Simulation summary

r2SCAN gives YCoSi2 (Cmcm) a r2SCAN pairing gap variation over the Fermi surface, with spin-orbit correction if any of 55 %, a London magnetic penetration depth of the defect-free crystal (r2SCAN plus any SOC correction) of 51 nm, a ξ_clean (r²SCAN, incl. spin-orbit coupling correction, if any) of 469 nm, a λep⟨(ħω)²⟩ in r²SCAN, including any correction for spin–orbit coupling of 292 meV² and an α²F-weighted log-average phonon energy from r2SCAN, including any correction for SOC of 19.0 meV.
r2SCAN predicts that hexagonal Ti₂GeN (P6₃/mmc, no. 194) has a r2SCAN pairing gap variation over the Fermi surface, with spin-orbit correction if any of 81 %, a London magnetic penetration depth of the defect-free crystal (r2SCAN plus any SOC correction) of 46 nm, a ξ_clean (r²SCAN, incl. spin-orbit coupling correction, if any) of 382 nm, a λep⟨(ħω)²⟩ in r²SCAN, including any correction for spin–orbit coupling of 629 meV² and an α²F-weighted log-average phonon energy from r2SCAN, including any correction for SOC of 27.6 meV.
r2SCAN gives trigonal Mo₂C (dimolybdenum carbide) (P-31m, no. 162) a r2SCAN pairing gap variation over the Fermi surface, with spin-orbit correction if any of 30 %, a London magnetic penetration depth of the defect-free crystal (r2SCAN plus any SOC correction) of 60 nm, a ξ_clean (r²SCAN, incl. spin-orbit coupling correction, if any) of 17 nm, a λep⟨(ħω)²⟩ in r²SCAN, including any correction for spin–orbit coupling of 1064 meV² and an α²F-weighted log-average phonon energy from r2SCAN, including any correction for SOC of 21.5 meV.
r2SCAN gives orthorhombic GaCa (Cmcm, no. 63) a r2SCAN pairing gap variation over the Fermi surface, with spin-orbit correction if any of 165 %, a London magnetic penetration depth of the defect-free crystal (r2SCAN plus any SOC correction) of 60 nm, a ξ_clean (r²SCAN, incl. spin-orbit coupling correction, if any) of 521 nm, a λep⟨(ħω)²⟩ in r²SCAN, including any correction for spin–orbit coupling of 89 meV² and an α²F-weighted log-average phonon energy from r2SCAN, including any correction for SOC of 7.1 meV.
r2SCAN gives rock-salt titanium nitride a r2SCAN pairing gap variation over the Fermi surface, with spin-orbit correction if any of 36 %, a London magnetic penetration depth of the defect-free crystal (r2SCAN plus any SOC correction) of 33 nm, a ξ_clean (r²SCAN, incl. spin-orbit coupling correction, if any) of 49 nm, a λep⟨(ħω)²⟩ in r²SCAN, including any correction for spin–orbit coupling of 1271 meV², an α²F-weighted log-average phonon energy from r2SCAN, including any correction for SOC of 33.6 meV and a defect-free depairing current density jdp of 187.2 MA/cm².
r2SCAN predicts that tetragonal VTiN (P4/nmm, no. 129) has a r2SCAN pairing gap variation over the Fermi surface, with spin-orbit correction if any of 414 %, a London magnetic penetration depth of the defect-free crystal (r2SCAN plus any SOC correction) of 47 nm, a ξ_clean (r²SCAN, incl. spin-orbit coupling correction, if any) of 4861 nm, a λep⟨(ħω)²⟩ in r²SCAN, including any correction for spin–orbit coupling of 566 meV² and an α²F-weighted log-average phonon energy from r2SCAN, including any correction for SOC of 33.6 meV.
r2SCAN gives tetragonal Al₅Zr₄ (I4/mmm, no. 139) a r2SCAN pairing gap variation over the Fermi surface, with spin-orbit correction if any of 47 %, an intrinsic London penetration depth of 73 nm, a ξ_clean (r²SCAN, incl. spin-orbit coupling correction, if any) of 257 nm, a λep⟨(ħω)²⟩ in r²SCAN, including any correction for spin–orbit coupling of 240 meV² and an α²F-weighted log-average phonon energy from r2SCAN, including any correction for SOC of 18.5 meV.
r2SCAN gives orthorhombic Ga₅Ru₆Ge (Cmmm, no. 65) a r2SCAN pairing gap variation over the Fermi surface, with spin-orbit correction if any of 75 %, a London magnetic penetration depth of the defect-free crystal (r2SCAN plus any SOC correction) of 40 nm, a ξ_clean (r²SCAN, incl. spin-orbit coupling correction, if any) of 89 nm, a λep⟨(ħω)²⟩ in r²SCAN, including any correction for spin–orbit coupling of 163 meV² and a logarithmic average phonon frequency ω_log of 12.0 meV.
r2SCAN gives rhombohedral Ti₂CN (R-3m, no. 166) a r2SCAN pairing gap variation over the Fermi surface, with spin-orbit correction if any of 56 %, a London magnetic penetration depth of the defect-free crystal (r2SCAN plus any SOC correction) of 38 nm, a ξ_clean (r²SCAN, incl. spin-orbit coupling correction, if any) of 320 nm, a λep⟨(ħω)²⟩ in r²SCAN, including any correction for spin–orbit coupling of 1208 meV² and a logarithmic average phonon frequency ω_log of 42.9 meV.
r2SCAN predicts that Ho2Zn (I4/mmm) has a r2SCAN pairing gap variation over the Fermi surface, with spin-orbit correction if any of 50 %, a London magnetic penetration depth of the defect-free crystal (r2SCAN plus any SOC correction) of 96 nm, a ξ_clean (r²SCAN, incl. spin-orbit coupling correction, if any) of 30 nm, a λ × mean-squared phonon energy of 89 meV² and an α²F-weighted log-average phonon energy from r2SCAN, including any correction for SOC of 8.3 meV.
r2SCAN predicts that orthorhombic Nb₃SiC (Cmcm, no. 63) has a r2SCAN pairing gap variation over the Fermi surface, with spin-orbit correction if any of 47 %, a London magnetic penetration depth of the defect-free crystal (r2SCAN plus any SOC correction) of 65 nm, a ξ_clean (r²SCAN, incl. spin-orbit coupling correction, if any) of 331 nm, a λep⟨(ħω)²⟩ in r²SCAN, including any correction for spin–orbit coupling of 528 meV² and an α²F-weighted log-average phonon energy from r2SCAN, including any correction for SOC of 24.9 meV.
r2SCAN gives tetragonal Mo₃B₂ (P4/mbm, no. 127) a r2SCAN pairing gap variation over the Fermi surface, with spin-orbit correction if any of 24 %, a London magnetic penetration depth of the defect-free crystal (r2SCAN plus any SOC correction) of 44 nm, a ξ_clean (r²SCAN, incl. spin-orbit coupling correction, if any) of 71 nm, a λep⟨(ħω)²⟩ in r²SCAN, including any correction for spin–orbit coupling of 727 meV² and a logarithmic average phonon frequency ω_log of 26.5 meV.
r2SCAN predicts that trigonal Al₂Ti₄ON (P-3m1, no. 164) has a r2SCAN pairing gap variation over the Fermi surface, with spin-orbit correction if any of 104 %, a London magnetic penetration depth of the defect-free crystal (r2SCAN plus any SOC correction) of 78 nm, a ξ_clean (r²SCAN, incl. spin-orbit coupling correction, if any) of 193 nm, a λep⟨(ħω)²⟩ in r²SCAN, including any correction for spin–orbit coupling of 603 meV² and an α²F-weighted log-average phonon energy from r2SCAN, including any correction for SOC of 30.4 meV.
r2SCAN gives rhombohedral In₃Se₄ (R-3m, no. 166) a r2SCAN pairing gap variation over the Fermi surface, with spin-orbit correction if any of 59 %, a London magnetic penetration depth of the defect-free crystal (r2SCAN plus any SOC correction) of 78 nm, a ξ_clean (r²SCAN, incl. spin-orbit coupling correction, if any) of 363 nm, a λep⟨(ħω)²⟩ in r²SCAN, including any correction for spin–orbit coupling of 60 meV² and a logarithmic average phonon frequency ω_log of 6.5 meV.
r2SCAN gives Ti2NbAl (Cmcm) a r2SCAN pairing gap variation over the Fermi surface, with spin-orbit correction if any of 67 %, a London magnetic penetration depth of the defect-free crystal (r2SCAN plus any SOC correction) of 85 nm, a superconducting coherence length in the clean limit of 246 nm, a λep⟨(ħω)²⟩ in r²SCAN, including any correction for spin–orbit coupling of 247 meV² and an α²F-weighted log-average phonon energy from r2SCAN, including any correction for SOC of 20.1 meV.
r2SCAN predicts that MgTi4N5 (Immm) has a r2SCAN pairing gap variation over the Fermi surface, with spin-orbit correction if any of 59 %, a London magnetic penetration depth of the defect-free crystal (r2SCAN plus any SOC correction) of 50 nm, a ξ_clean (r²SCAN, incl. spin-orbit coupling correction, if any) of 54 nm, a λep⟨(ħω)²⟩ in r²SCAN, including any correction for spin–orbit coupling of 1155 meV² and an α²F-weighted log-average phonon energy from r2SCAN, including any correction for SOC of 31.8 meV.
r2SCAN predicts that orthorhombic GaV₃C (Cmcm, no. 63) has a r2SCAN pairing gap variation over the Fermi surface, with spin-orbit correction if any of 96 %, a London magnetic penetration depth of the defect-free crystal (r2SCAN plus any SOC correction) of 89 nm, a ξ_clean (r²SCAN, incl. spin-orbit coupling correction, if any) of 126 nm, a λep⟨(ħω)²⟩ in r²SCAN, including any correction for spin–orbit coupling of 445 meV² and a logarithmic average phonon frequency ω_log of 22.2 meV.
r2SCAN gives orthorhombic RhY₂Si (Amm2, no. 38) a r2SCAN pairing gap variation over the Fermi surface, with spin-orbit correction if any of 51 %, a London magnetic penetration depth of the defect-free crystal (r2SCAN plus any SOC correction) of 84 nm, a ξ_clean (r²SCAN, incl. spin-orbit coupling correction, if any) of 249 nm, a λep⟨(ħω)²⟩ in r²SCAN, including any correction for spin–orbit coupling of 131 meV² and an α²F-weighted log-average phonon energy from r2SCAN, including any correction for SOC of 11.4 meV.
r2SCAN gives ScCu2 (Imma) a r2SCAN pairing gap variation over the Fermi surface, with spin-orbit correction if any of 55 %, a London magnetic penetration depth of the defect-free crystal (r2SCAN plus any SOC correction) of 54 nm, a ξ_clean (r²SCAN, incl. spin-orbit coupling correction, if any) of 289 nm, a λep⟨(ħω)²⟩ in r²SCAN, including any correction for spin–orbit coupling of 146 meV² and a logarithmic average phonon frequency ω_log of 11.8 meV.
r2SCAN predicts that rhombohedral Zr₅Sc₃N₈ (R-3m, no. 166) has a r2SCAN pairing gap variation over the Fermi surface, with spin-orbit correction if any of 42 %, a London magnetic penetration depth of the defect-free crystal (r2SCAN plus any SOC correction) of 38 nm, a ξ_clean (r²SCAN, incl. spin-orbit coupling correction, if any) of 116 nm, a λep⟨(ħω)²⟩ in r²SCAN, including any correction for spin–orbit coupling of 1147 meV², an α²F-weighted log-average phonon energy from r2SCAN, including any correction for SOC of 35.8 meV and a μ₀H_c(0 K) of 58 mT.
r2SCAN gives tetragonal In₄AsSe₃ (I4/mmm, no. 139) a r2SCAN pairing gap variation over the Fermi surface, with spin-orbit correction if any of 35 %, a London magnetic penetration depth of the defect-free crystal (r2SCAN plus any SOC correction) of 42 nm, a ξ_clean (r²SCAN, incl. spin-orbit coupling correction, if any) of 235 nm, a λep⟨(ħω)²⟩ in r²SCAN, including any correction for spin–orbit coupling of 109 meV², an α²F-weighted log-average phonon energy from r2SCAN, including any correction for SOC of 11.2 meV and a defect-free depairing current density jdp of 24.7 MA/cm².
r2SCAN gives hexagonal Ga₃Pd₂Pr (P6/mmm, no. 191) a r2SCAN pairing gap variation over the Fermi surface, with spin-orbit correction if any of 99 %, a London magnetic penetration depth of the defect-free crystal (r2SCAN plus any SOC correction) of 43 nm, a ξ_clean (r²SCAN, incl. spin-orbit coupling correction, if any) of 545 nm, a λep⟨(ħω)²⟩ in r²SCAN, including any correction for spin–orbit coupling of 94 meV² and an α²F-weighted log-average phonon energy from r2SCAN, including any correction for SOC of 11.8 meV.
r2SCAN predicts that cubic In₃S₄ (Fd-3m, no. 227) has a r2SCAN pairing gap variation over the Fermi surface, with spin-orbit correction if any of 40 %, a London magnetic penetration depth of the defect-free crystal (r2SCAN plus any SOC correction) of 87 nm, a ξ_clean (r²SCAN, incl. spin-orbit coupling correction, if any) of 22 nm, a λ × mean-squared phonon energy of 367 meV² and an α²F-weighted log-average phonon energy from r2SCAN, including any correction for SOC of 9.9 meV.
r2SCAN gives AlB2-type yttrium diboride a r2SCAN pairing gap variation over the Fermi surface, with spin-orbit correction if any of 76 %, a London magnetic penetration depth of the defect-free crystal (r2SCAN plus any SOC correction) of 45 nm, a ξ_clean (r²SCAN, incl. spin-orbit coupling correction, if any) of 739 nm, a λep⟨(ħω)²⟩ in r²SCAN, including any correction for spin–orbit coupling of 1009 meV² and an α²F-weighted log-average phonon energy from r2SCAN, including any correction for SOC of 39.2 meV.
r2SCAN predicts that alpha-titanium (P6₃/mmc, no. 194) has a r2SCAN pairing gap variation over the Fermi surface, with spin-orbit correction if any of 63 %, a London magnetic penetration depth of the defect-free crystal (r2SCAN plus any SOC correction) of 63 nm, a ξ_clean (r²SCAN, incl. spin-orbit coupling correction, if any) of 148 nm, a λep⟨(ħω)²⟩ in r²SCAN, including any correction for spin–orbit coupling of 229 meV² and an α²F-weighted log-average phonon energy from r2SCAN, including any correction for SOC of 16.8 meV.
r2SCAN gives orthorhombic Ga₃LaSr (Cmcm, no. 63) a r2SCAN pairing gap variation over the Fermi surface, with spin-orbit correction if any of 36 %, a London magnetic penetration depth of the defect-free crystal (r2SCAN plus any SOC correction) of 91 nm, a ξ_clean (r²SCAN, incl. spin-orbit coupling correction, if any) of 347 nm, a λep⟨(ħω)²⟩ in r²SCAN, including any correction for spin–orbit coupling of 83 meV² and an α²F-weighted log-average phonon energy from r2SCAN, including any correction for SOC of 11.1 meV.
r2SCAN predicts that hexagonal CoZr₆As₂ (P-62m, no. 189) has a r2SCAN pairing gap variation over the Fermi surface, with spin-orbit correction if any of 64 %, a London magnetic penetration depth of the defect-free crystal (r2SCAN plus any SOC correction) of 75 nm, a ξ_clean (r²SCAN, incl. spin-orbit coupling correction, if any) of 195 nm, a λep⟨(ħω)²⟩ in r²SCAN, including any correction for spin–orbit coupling of 165 meV², an α²F-weighted log-average phonon energy from r2SCAN, including any correction for SOC of 16.0 meV and a μ₀H_c(0 K) of 18 mT.
r2SCAN gives orthorhombic VTi₃C₄ (Cmmm, no. 65) a r2SCAN pairing gap variation over the Fermi surface, with spin-orbit correction if any of 88 %, a London magnetic penetration depth of the defect-free crystal (r2SCAN plus any SOC correction) of 52 nm, a ξ_clean (r²SCAN, incl. spin-orbit coupling correction, if any) of 178 nm, a λep⟨(ħω)²⟩ in r²SCAN, including any correction for spin–orbit coupling of 1190 meV² and an α²F-weighted log-average phonon energy from r2SCAN, including any correction for SOC of 37.2 meV.
r2SCAN gives cubic Ti₄ON₃ (Pm-3m, no. 221) a r2SCAN pairing gap variation over the Fermi surface, with spin-orbit correction if any of 46 %, a London magnetic penetration depth of the defect-free crystal (r2SCAN plus any SOC correction) of 38 nm, a ξ_clean (r²SCAN, incl. spin-orbit coupling correction, if any) of 16 nm, a λep⟨(ħω)²⟩ in r²SCAN, including any correction for spin–orbit coupling of 1257 meV² and a logarithmic average phonon frequency ω_log of 24.9 meV.